Computed values

LAK on r2SCAN geometries run on low-density non-crystalline InGaZnO₄ (mass density 4.75 g/cm³), Zn atom (bonded to 4 O at 1.90 to 2.02 Å), quenched structure 2, no defects (remark: such values missed their lab check; a learned potential made the glass) finished: quadrupole coupling C_Q of ⁶⁷Zn = 22.4 MHz